Simulation summary

Task: estimate the r2SCAN+rVV10 result for Al2GaZn (space group R3m).
Answer: majority-minus-minority spin polarisation of the current 0.00 %, Fermi velocity (RMS average) 11.70 10⁵ m/s, minimum plasma energy ħω_p over all directions 8.89 eV, product of bulk resistivity and electron mean free path 7.8 10⁻¹⁶ Ω m², resistivity–mean free path product along the most favorable axis 7.4 10⁻¹⁶ Ω m² and product of bulk resistivity and mean free path along the least favourable axis 8.6 10⁻¹⁶ Ω m²

Task: estimate the PBEsol with the coupling to phonons result for Th2CN (space group R-3m).
Answer: γ 4.73 mJ/(mol K²)